DFT results

Mn4PbSe2Te3 in I-4m2
functional: PET-OMat-S (machine-learned potential)
remark: without LO-TO splitting
highest optical phonon frequency at Γ: 192 1/cm

C2H8FN4O4P in Cc, under an applied pressure of 3 GPa
functional: PET-MAD-S 1.6+D3(BJ) (machine-learned potential)
remark: without LO-TO splitting
highest optical phonon frequency at Γ: 3641 1/cm

GeSi5 in P-3m1, under uniaxial strain of +2% in the [0001] direction, other dimensions fixed
functional: CHGNet 0.3.0 (machine-learned potential)
remark: without LO-TO splitting
highest optical phonon frequency at Γ: 393 1/cm

Ir3PuB2 in P6/mmm, +0.8% (0001) biaxial strain
functional: PBEsol
remark: without LO-TO splitting
highest optical phonon frequency at Γ: 652 1/cm

Al7N2P5 in I-4m2
functional: PET-OMat-S (machine-learned potential)
remark: without LO-TO splitting
highest optical phonon frequency at Γ: 566 1/cm

AlHf3 in Pm-3n
functional: PBEsol
remark: without LO-TO splitting
highest optical phonon frequency at Γ: 251 1/cm

Ga2Co4FeMn in P4/mmm
functional: MACE-MPA-0 (machine-learned potential)
remark: without LO-TO splitting
highest optical phonon frequency at Γ: 274 1/cm

Au3Ge in Imm2
functional: PBEsol
remark: without LO-TO splitting
highest optical phonon frequency at Γ: 185 1/cm